First-principles data

At the LAK on r2SCAN geometries level, an O atom (bonded to 3 In and 1 Zn; 3.65 Å from the defect) (the higher in coupling of 2 such) at interstitial H (charge -1; as a hydroxyl; nearest metals Zn at 2.5 Å, In at 2.5 Å, Zn at 2.5 Å, In at 2.9 Å and Zn at 3.1 Å) in non-crystalline In-Zn oxide of metal composition In:Zn = 2:1 (remark: such values missed their lab check; a learned potential made the glass; it may ionize in a larger cell; metals trap two of the electrons, and in HSE06 such forms are almost never as stable as charge +1) shows a ¹⁷O quadrupolar coupling constant C_Q of 1.92 MHz.